Simulation summary

When monoclinic ZnMg2PbSe4 (space group Pm) (in the unit cell of PbCd2ZnSe4) is calculated with HSE06, the mean distance to the closest neighbouring atom is 2.594 angstrom and the mean bond length between the Mg site and its 4 nearest neighbours is 2.627 angstrom.
When tetragonal Zn2Y3Si (space group P4/mmm) (in the unit cell of Y3Zn2Ga) is calculated with r2SCAN, the mean distance to the closest neighbouring atom is 3.054 angstrom and the mean bond length between the Si site and its 8 nearest neighbours is 3.070 angstrom.
We ran r2SCAN on hexagonal CuTa (space group P-6m2) (in the unit cell of TaAl) and found that its mean distance to the closest neighbouring atom is 2.859 angstrom and its mean bond length between the Cu site and its 12 nearest neighbours is 2.889 angstrom.
We ran r2SCAN on cubic Sr4As (space group Pm-3m) (in the unit cell of Ba4As) and found that its mean distance to the closest neighbouring atom is 3.554 angstrom and its mean distance between the Sr site and its first-shell neighbors is 4.188 angstrom.
When cubic perovskite strontium ferrate(IV) (space group Pm-3m) (under uniaxial strain of +4.5% in the [001] direction, other dimensions fixed) is calculated with r2SCAN, the mean distance to the closest neighbouring atom is 2.090 angstrom, the shortest bond length from Fe to its first coordination sphere is 1.914 angstrom and the distance from iron to the furthest atom in its first coordination sphere is 2.000 angstrom.
When trigonal Al3ScN4 (space group P3m1) ((0001) plane strained biaxially by -3%, remaining dimensions unchanged) is calculated with r2SCAN, the mean distance to the closest neighbouring atom is 1.883 angstrom, the shortest bond length from N to its first coordination sphere is 1.857 angstrom and the distance from nitrogen to the furthest atom in its first coordination sphere is 2.126 angstrom.
We ran HSE06 on gamma-germanium nitride (under uniaxial strain of +2% in the [001] direction, other dimensions fixed) and found that its mean distance to the closest neighbouring atom is 1.927 angstrom, its shortest bond length from Ge to its first coordination sphere is 1.903 angstrom and its distance from germanium to the furthest atom in its first coordination sphere is 2.015 angstrom.
We ran r2SCAN on tetragonal AlGa2BN4 (space group P-42m) (+0.75% shear deformation between [100] and [001]) and found that its mean distance to the closest neighbouring atom is 1.746 angstrom, its shortest bond length from B to its first coordination sphere is 1.642 angstrom and its distance from boron to the furthest atom in its first coordination sphere is 1.650 angstrom.
We ran r2SCAN on tetragonal Al2Ga2B3P7 (space group I-4m2) (in the unit cell of Ga2Al2B3As7) and found that its mean distance to the closest neighbouring atom is 2.254 angstrom and its mean bond length between the P site and its 4 nearest neighbours is 2.304 angstrom.
We ran PBEsol on corundum vanadium sesquioxide ((11-20) plane strained biaxially by +2%, remaining dimensions unchanged) and found that its mean distance to the closest neighbouring atom is 1.973 angstrom, its shortest bond length from O to its first coordination sphere is 1.972 angstrom and its distance from oxygen to the furthest atom in its first coordination sphere is 2.034 angstrom.
We ran r2SCAN on tetragonal HgO (mercuric oxide) (space group I4/m) (in the unit cell of CdO) and found that its mean distance to the closest neighbouring atom is 2.030 angstrom and its mean bond length between the Hg site and its 4 nearest neighbours is 2.285 angstrom.
We ran r²SCAN+D3(BJ) on rhombohedral GaS (gallium(II) sulfide) (space group R-3m) (under uniaxial strain of -3% in the [11-20] direction, other dimensions fixed) and found that its mean distance to the closest neighbouring atom is 2.307 angstrom, its shortest bond length from S to its first coordination sphere is 2.307 angstrom and its distance from sulfur to the furthest atom in its first coordination sphere is 2.323 angstrom.
We ran PBEsol on tetragonal Al3CuRh (space group I4mm) (in the unit cell of AgCuAl3) and found that its mean distance to the closest neighbouring atom is 2.640 angstrom and its mean bond length between the Rh site and its 12 nearest neighbours is 2.670 angstrom.
When rhombohedral Al3GaN4 (space group R-3m) ((0001) plane strained biaxially by -3%, remaining dimensions unchanged) is calculated with r2SCAN, the mean distance to the closest neighbouring atom is 1.992 angstrom, the shortest bond length from N to its first coordination sphere is 1.980 angstrom and the distance from nitrogen to the furthest atom in its first coordination sphere is 2.046 angstrom.
We ran r2SCAN on cubic Ag3Pt (space group Pm-3m) (under uniaxial strain of +2% in the [001] direction, other dimensions fixed) and found that its mean distance to the closest neighbouring atom is 2.865 angstrom, its shortest bond length from Pt to its first coordination sphere is 2.865 angstrom and its distance from platinum to the furthest atom in its first coordination sphere is 2.893 angstrom.
When trigonal Hf2C (space group P-3m1) (in the unit cell of Ta2C) is calculated with r2SCAN, the mean distance to the closest neighbouring atom is 2.188 angstrom and the mean bond length between the Hf site and its 3 nearest neighbours is 2.188 angstrom.